Calculated properties

With r2SCAN+rVV10 with HSE06 band edges, we obtain for the W(100)–single-layer α-In2Se3 (octahedral In down) interface (remark: the sheet didn't stay whole; this method failed a lab check: a barrier's change between two contacts, against spectra) an E_c − E_F at the interface of 0.10 eV and an E_F − E_v at the interface of 1.438 eV.